| crystal | case | theory | energy of the broken-symmetry singlet relative to the triplet [kJ/mol] |
|---|---|---|---|
| gaseous Fe(allyl)2 | - | r2SCAN-D4//PBE0-D3(BJ) | 48.4 |
| gaseous Ni(tmeda)Cl2 | tmeda: tetramethylethylenediamine | ωB97M(2)//PBE0-D3(BJ) | 19.8 |
| gaseous Ru(mmp)2 | mmp: 1-methoxy-2-methyl-2-propoxo | r2SCAN-D4//PBE0-D3(BJ) | 10.8 |
| gaseous NiBr2 | - | ωB97M-V//PBE0-D3(BJ) | 65.0 |